At the r²SCAN shifted to the HSE06 gap level, Ac<sub>2</sub>H<sub>4</sub>Se in R-3m shows a refractive index at long wavelengths of 2.35, an electronic permittivity of 5.52, a refractive index at 589 nm of 2.46, a birefringence at long wavelengths of 0.022, a birefringence at 589 nm of 0.023 and a Abbe number of 16. At the r²SCAN+U level, wadsleyite-type Co<sub>2</sub>SiO<sub>4</sub> shows a hole mass (along c) of 15 m_e and a hole mass (along a) of 20 m_e. At the r2SCAN level, RhCuAl2 in Cmme shows a plasma frequency of 2.17 eV, a rms Fermi velocity of 5.38 ×10⁵ m/s, a resistivity times mean free path of 64.2 ×10⁻¹⁶ Ω m², a lowest plasma frequency of 1.97 eV, a highest plasma frequency of 2.43 eV and a resistivity times mean free path along best axis of 45.9 ×10⁻¹⁶ Ω m². According to r2SCAN, CaRh<sub>4</sub>In<sub>8</sub> in I4/mmm has a colour CIELAB (L*) of 74, a colour CIELAB (a*) of 4, a colour CIELAB (b*) of 7 and a colour CIELAB (C*) of 8. At the r2SCAN level, Ba<sub>3</sub>ZnGa<sub>2</sub> in Cmmm shows an elastic constant (C44) of 21.4 GPa, an elastic constant (C55) of 22.5 GPa and an elastic constant (C66) of 8.3 GPa. According to r²SCAN+rVV10, Sn3SbTe2 in Immm has a permittivity at 633 nm (ε1) of -23 and a permittivity at 633 nm (ε2) of 35. According to r2SCAN, La<sub>2</sub>Rh<sub>2</sub>Ga in Cmce has an elastic constant (C44) of 9.1 GPa, an elastic constant (C55) of 13.1 GPa and an elastic constant (C66) of 6.1 GPa. At the r2SCAN level, Ba2Pd6ZnGa in C2/m shows a plasma frequency of 3.63 eV, a rms Fermi velocity of 6.14 ×10⁵ m/s, a resistivity times mean free path of 23.4 ×10⁻¹⁶ Ω m², a lowest plasma frequency of 3.16 eV, a highest plasma frequency of 4.04 eV and a resistivity times mean free path along best axis of 18.9 ×10⁻¹⁶ Ω m².